hexagonal Al$_2$GaLa$_2$Sn (P$\bar{6}$m2), P$\bar{6}$m2 ordered phase, 62% dissimilar pairs | r2SCAN | N(E) within ~0.4 eV of E$_F$: 0.400 states/eV per atom | energy difference ΔE with respect to the P$\bar{6}$m2 arrangement having 25% dissimilar-atom pairs: -19.65 meV atom⁻¹